Computed values

Calculations on Ge2Ga2Se5 [P-3m1] with LDA (remark: doubtful: it includes the strain energy of another functional's geometry) yield a formation energy of -0.34 eV per atom.
With PBEsol, we obtain for a sheet of tantalum ditelluride (TaTe2) a formation energy of -0.30 eV per atom.
With r2SCAN, we obtain for SiZrO4 [R-3m] (remark: doubtful: it includes the strain energy of another functional's geometry) a formation energy of -2.64 eV per atom. Experimentally, SiZrO4 (zircon, I41/amd) has a formation enthalpy of -2034.2 kJ/mol, or -3.5138 eV/atom (298.15 K).
Calculations on orthorhombic germanium monosulfide [Pnma] with LDA yield a formation energy of -0.39 eV per atom. In experiments on it, the formation enthalpy is -69 kJ/mol (orthorhombic).
Calculations on ZnGeO2 [P4/nmm] with rVV10 yield a formation energy of -1.16 eV per atom.
With PBE, we obtain for Ce2NiZrO6 [Fm-3m] (remark: doubtful) a formation energy of -2.54 eV per atom.
With optB88-vdW, we obtain for NbTa2ReTe8 [P3m1] a formation energy of -0.25 eV per atom.
With PBE, we obtain for Ba2PbTi3O9 [P4/mmm] a formation energy of -2.79 eV per atom.